When a parallel bilayer of H-WTe2 on SnS2 midway between AbC AbA and AbC BcB stacking (sites lettered from the bottom, anions in capitals, strained to a common lattice) is calculated with HSE06-D3(BJ) on r2SCAN+rVV10 geometries (remark: not checked against measurements; sensitive to the layer spacing, which this method didn't relax), the energy relative to AbC AbA stacking is 23.32 meV per unit cell.